Calculated properties

We ran r²SCAN with HSE06's opening on the amorphous-SiO2/mostly crystalline HfO2 interface with an oxide layer of Ga and Al in a 75:25 ratio (remark: a learned potential made the glass) and found that its calculated slab band gap is 4.928 eV.
When crystalline Zr3AlC4 on amorphous HfSiO4 with 7 O/nm² between them is calculated with DFT-r2SCAN (remark: a learned potential made the glass; this method failed its lab check), the eWF is 3.938 eV.
When a film of Mo on SiGe(110) is calculated with DFT-r2SCAN, the γ_int is 0.92 J m⁻².
We ran r²SCAN+rVV10 on Bi2In4S9(001) covered by AlGaAs2(100) [zincblende (110)] and found that its interface separation energy is 1.20 J m⁻², its shortest interatomic distance across the interface is 2.27 angstrom and its interfacial dipole energy is 0.00 eV.